Computed values

AsCa8Fe8La8O48Sn7 [P1, #1] | r2SCAN+U | volume: 12.4 Å³ per atom
delafossite copper(I) aluminate [R-3m, #166], Ag_i center | the study of a defect (r2SCAN, against HSE06's band edges) | defect's formation energy in mid-gap, under the growth that favours it: 4.28 eV | interstitial's formation energy in mid-gap, from its element: 4.28 eV
zirconium digermanide [Cmcm, #63] | r2SCAN meta-GGA | density: 7.17 g/cm³ | energy above competing phases: -45 meV/atom | cohesive energy: 5.10 eV/atom | states at Fermi level: 0.26 per eV per atom
LaPtSr (010) [Pnma, #62] | r2SCAN+rVV10 | work function: 2.69 eV
tetragonal AGS | the study of doping limits (r2SCAN, against HSE06's band edges) | p-type doping limit above the valence-band top: -0.15 eV | n-type doping limit below the conduction-band bottom: 0.62 eV | higher doping limit: 0.62 eV
Mg4SSe2Te [Pmn21, #31] | HSE06 hybrid DFT | net moment: 0.00 μB per atom
NdCo9Si4 [I4/mcm] | r2SCAN meta-GGA | mean energy of a set of vacancies: 1.45 eV
D03 TaW3, F_i center | r2SCAN meta-GGA | binding energy of one added F atom: -1.79 eV | volume that one added F atom takes up: 11.8 Å³ | change of the cell's net moment with one F atom added: 0.00 μB
Ta2Mo3 [I4/mmm], (112) surface | r2SCAN+rVV10 | surface energy: 3.55 J/m²
SiTaTi (010) [Fddd, #70] | r2SCAN meta-GGA | surface energy: 2.54 J/m²
Hg2S3Zn [Cmc21, #36] | r2SCAN meta-GGA | electronic permittivity by r2SCAN: 7.67
Ba2FeNa2O18Si4Ti3 [P1, #1] | r2SCAN+U (remark: the magnetic order is undecided) | largest atomic moment: 3.36 μB | magnetisation: 0.12 T | lead of parallel spins over the best other order: 0.0 meV per magnetic atom